[r²SCAN] MnNi4Sn (C2/m): avg. Bader vol. (Mn) = 10.6 Å^3, avg. Bader vol. (Ni) = 12.1 Å^3, avg. Bader vol. (Sn) = 15.8 Å^3
[r²SCAN+U] KPb₂UBr₈ (P2/m): avg. Bader vol. (K) = 21.8 Å^3, avg. Bader vol. (Pb) = 26.4 Å^3, avg. Bader vol. (U) = 23.1 Å^3, avg. Bader vol. (Br) = 43.3 Å^3
[r²SCAN+rVV10] HgPaSnI₆ (P3̄1c): avg. Bader vol. (Hg) = 41.2 Å^3, avg. Bader vol. (Pa) = 22.8 Å^3, avg. Bader vol. (Sn) = 25.0 Å^3, avg. Bader vol. (I) = 52.5 Å^3
[r²SCAN] ordered Cs₀.₇₅Na₀.₂₅Pb (Cmcm): avg. Bader vol. (Cs) = 45.6 Å^3, avg. Bader vol. (Na) = 12.1 Å^3, avg. Bader vol. (Pb) = 53.4 Å^3
[r²SCAN+U+rVV10] Mn₃In₄Cl₁₀ (I4/mmm): avg. Bader vol. (Mn) = 10.7 Å^3, avg. Bader vol. (In) = 30.6 Å^3, avg. Bader vol. (Cl) = 28.5 Å^3
[r²SCAN] ThFe₂Si₂ (I4/mmm): avg. Bader vol. (Th) = 21.1 Å^3, avg. Bader vol. (Fe) = 13.3 Å^3, avg. Bader vol. (Si) = 17.2 Å^3
[r²SCAN] La₂Pd₃CuGe₄ (P4̄m2): avg. Bader vol. (La) = 21.6 Å^3, avg. Bader vol. (Pd) = 20.2 Å^3, avg. Bader vol. (Cu) = 15.2 Å^3, avg. Bader vol. (Ge) = 18.3 Å^3
[r²SCAN] K₂ZrSi₂O₇ (P2₁/c): avg. Bader vol. (K) = 19.2 Å^3, avg. Bader vol. (Zr) = 10.0 Å^3, avg. Bader vol. (Si) = 2.8 Å^3, avg. Bader vol. (O) = 16.4 Å^3
[r²SCAN+U+rVV10] Na₄FeCl₆F (F4̄3m): avg. Bader vol. (Na) = 9.9 Å^3, avg. Bader vol. (Fe) = 9.3 Å^3, avg. Bader vol. (Cl) = 35.8 Å^3, avg. Bader vol. (F) = 20.7 Å^3
[r²SCAN+rVV10] SbAt₃Br₂Cl₆ (P1̄): avg. Bader vol. (Sb) = 12.4 Å^3, avg. Bader vol. (At) = 41.5 Å^3, avg. Bader vol. (Br) = 35.6 Å^3, avg. Bader vol. (Cl) = 31.3 Å^3
[r²SCAN] Y(IO₃)₃ (P2₁/c): avg. Bader vol. (Y) = 12.2 Å^3, avg. Bader vol. (I) = 17.4 Å^3, avg. Bader vol. (O) = 15.1 Å^3
[r²SCAN+U] NaTl₂WF₆ (C2/m): avg. Bader vol. (Na) = 7.5 Å^3, avg. Bader vol. (Tl) = 27.2 Å^3, avg. Bader vol. (W) = 13.1 Å^3, avg. Bader vol. (F) = 14.3 Å^3
[r²SCAN] ScZrPdIn (P4mm): avg. Bader vol. (Sc) = 11.7 Å^3, avg. Bader vol. (Zr) = 17.1 Å^3, avg. Bader vol. (Pd) = 24.0 Å^3, avg. Bader vol. (In) = 27.9 Å^3
[r²SCAN] Nb₂Pd₃ (I4/mmm): avg. Bader vol. (Nb) = 14.1 Å^3, avg. Bader vol. (Pd) = 17.1 Å^3
[r²SCAN] Ti3Au2In3 (P-62m): avg. Bader vol. (Ti) = 11.8 Å^3, avg. Bader vol. (Au) = 24.0 Å^3, avg. Bader vol. (In) = 22.8 Å^3
[r²SCAN] MgPd₄Ga₂Al (R3̄m): avg. Bader vol. (Mg) = 5.3 Å^3, avg. Bader vol. (Pd) = 19.8 Å^3, avg. Bader vol. (Ga) = 13.3 Å^3, avg. Bader vol. (Al) = 6.4 Å^3
[r²SCAN] rock salt lanthanum nitride: avg. Bader vol. (La) = 20.0 Å^3, avg. Bader vol. (N) = 17.3 Å^3
[r²SCAN] Sc₂Ni₁₇ (R3̄m): avg. Bader vol. (Sc) = 10.7 Å^3, avg. Bader vol. (Ni) = 11.9 Å^3
[r²SCAN] TiCoP (Pnma): avg. Bader vol. (Ti) = 9.2 Å^3, avg. Bader vol. (Co) = 11.1 Å^3, avg. Bader vol. (P) = 15.6 Å^3
[r²SCAN] TiWCr (I4mm): avg. Bader vol. (Ti) = 10.3 Å^3, avg. Bader vol. (W) = 19.9 Å^3, avg. Bader vol. (Cr) = 13.3 Å^3
[r²SCAN] Sr4ZnGa2 (I4/mmm): avg. Bader vol. (Sr) = 24.1 Å^3, avg. Bader vol. (Zn) = 43.5 Å^3, avg. Bader vol. (Ga) = 47.0 Å^3
[r²SCAN] Sr₂Rh₄AgSn₃ (P4̄m2): avg. Bader vol. (Sr) = 18.7 Å^3, avg. Bader vol. (Rh) = 23.3 Å^3, avg. Bader vol. (Ag) = 20.3 Å^3, avg. Bader vol. (Sn) = 22.2 Å^3
[r²SCAN] VMn₂Fe (F4̄3m): avg. Bader vol. (V) = 12.1 Å^3, avg. Bader vol. (Mn) = 13.9 Å^3, avg. Bader vol. (Fe) = 15.0 Å^3
[r²SCAN+rVV10] RbTlSiSeS₂ (C2/m): avg. Bader vol. (Rb) = 28.4 Å^3, avg. Bader vol. (Tl) = 32.1 Å^3, avg. Bader vol. (Si) = 6.5 Å^3, avg. Bader vol. (Se) = 38.1 Å^3, avg. Bader vol. (S) = 33.6 Å^3